| Crystal | Symmetry | Case | Functional | Remark | Surface energy per unit area [J/m^2] |
|---|---|---|---|---|---|
| (010) Cu1 Ge1 P3 Si1 surface | Cm | - | DFT-LDA | - | 1.0 |
| (0001) Ga1 Ni2 surface | P6<sub>3</sub>/mmc | NM calculation | DFT (r2SCAN) | perhaps lowered by a distortion | 1.8 |
| KCuZrS3 | Cmcm | (011) surface | DFT (r2SCAN) | - | 0.5 |
| (010) O11 U2 V2 surface | P2<sub>1</sub>/c | - | DFT (r2SCAN) | - | 0.4 |
| (131) Er1 Ge1 Ni1 Si2 surface | Cmmm | NM calculation | DFT (r2SCAN) | - | 1.3 |
| (0001) Ir1 Ni3 Sc2 surface | R-3m | NM calculation | DFT (r2SCAN) | - | 2.1 |
| (0001) K2 O8 Rb1 Sc1 V2 surface | P-3m1 | - | DFT (r2SCAN) | may be polar | 0.8 |
| Pd4AlSb | Pnma | (114) surface | DFT (r2SCAN) | - | 1.2 |
| BiPdS | P213 | (210) surface | RPBE | - | 0.4 |
| (11-20) S1 Se1 Zn2 surface | P3m1 | - | r2SCAN+rVV10 | - | 0.5 |
| (311) Sb4 Se8 Sn1 surface | F-43m | - | r2SCAN+rVV10 | - | 0.3 |
| (0001) Ba1 La2 O2 surface | P-3m1 | - | DFT (r2SCAN) | - | 0.4 |
| LiNb2O4 | Pnnm | (010) surface | DFT (r2SCAN) | - | 0.4 |
| (101) Au1 Si1 surface | Pnma | - | DFT (r2SCAN) | - | 0.7 |
| (610) As1 Bi1 S3 surface | Pnma | - | DFT (r2SCAN) | - | 0.2 |
| (010) Ba1 Cu1 Sc1 Te3 surface | Cmcm | - | r2SCAN+rVV10 | - | 0.6 |
| (110) Bi2 Pt3 S2 surface | I2<sub>1</sub>3 | - | DFT (r2SCAN) | - | 0.6 |
| (11-23) Br9 Cs3 Tb2 surface | R-3c | - | r2SCAN+rVV10 | - | 0.2 |
| (110) Ir7 Ru1 surface | Fm-3m | - | DFT (r2SCAN) | - | 3.1 |
| (102) Al1 Fe1 surface | P4/mmm | - | DFT (r2SCAN) | - | 2.1 |
| SbO(PO4) | C2/c | (22-1) surface | DFT (r2SCAN) | may be polar | 1.3 |
| (20-1) Cu2 O5 Rh1 surface | C2/c | - | DFT (r2SCAN) | - | 1.0 |
| (131) Al2 Au1 Th1 surface | Cmcm | - | DFT (r2SCAN) | - | 1.4 |
| (010) Hf3 O12 Pb4 Ti1 surface | Pm | - | DFT (r2SCAN) | - | 1.3 |
| ScV6Ge6 | P6/mmm | (10-11) surface | DFT (r2SCAN) | - | 2.0 |
| Mn3SnC | Pm-3m | (100) surface | DFT (r2SCAN) | - | 1.2 |
| (010) Cs2 Mg3 P4 Sn1 surface | Cm | - | r2SCAN+rVV10 | - | 0.6 |
| Ni3B | Pnma | (111) surface, no spin | DFT (PBEsol) | - | 2.7 |
| (101) Nb1 Pt3 Ta2 surface | Pmma | - | DFT (r2SCAN) | - | 2.5 |
| Y6Ag5Tl | Cmmm | (100) surface | DFT (r2SCAN) | - | 1.0 |
| (102) Ca1 Cd1 P4 Si2 surface | I-4 | - | r2SCAN+rVV10 | - | 0.8 |
| (001) Pt2 Ta1 surface | Cmcm | - | DFT (r2SCAN) | - | 2.0 |